DFT results

We ran DFT-r2SCAN on an O atom (bonded to 2 In and 1 Ga; 3.42 Å from the defect) at an O vacancy holding two H (charge 0; as two H on metals; the missing O was bonded to 1 In and 2 Ga; nearest metals Ga at 2.0 Å, Ga at 2.0 Å, In at 2.4 Å, Zn at 2.9 Å and Zn at 3.0 Å) in amorphous form of InGaZnO₄ (remark: such values missed their lab check; a learned potential made the glass) and found that its ¹⁷O C_Q is 3.84 MHz and its quadrupolar asymmetry is 0.59.